Computed values

| Crystal | Symmetry | Theory | Formation energy from the elements [eV/atom] | lab value |
|---|---|---|---|---|
| AlB2-type calcium disilicide | P6/mmm | r²SCAN | -0.34 | CaSi2 (C12, R-3m): formation enthalpy -151 kJ/mol (298 K) |
| Bi$_{25}$Cl$_{27}$O$_{24}$ | Pm | r2SCAN+rVV10 | -1.47 | - |
| NaSbSeTe | P2$_1$2$_1$2$_1$ | r2SCAN+rVV10 | -0.62 | - |
| Ba2Mg4Cd13 | R3m | r²SCAN | -0.24 | - |
| BBa$_2$H$_3$N$_2$ | I4mm | r²SCAN | -0.75 | - |
| BeNdO$_3$Rb | P6$_3$/mmc | r²SCAN | -2.78 | - |
| CuFSeSr | P4/nmm | r2SCAN+rVV10 | -2.28 | - |
| CoMnNaO$_4$ | Imma | GGA-PBE | -1.47 | - |